Calculated properties

Q: What does PBE0@PBE give for ordered CdSe0.5Te0.5 (R3m, no. 160) (+2% equibiaxial strain in (0001))?
A: The calculated smallest direct gap is 1.580 eV.

Q: What does SevenNet-l3i5 (machine-learned potential) give for Al4GaSc3O12 (R3, no. 146)?
A: The lowest optical phonon at the zone centre (negative if imaginary) is 155.5 cm⁻¹.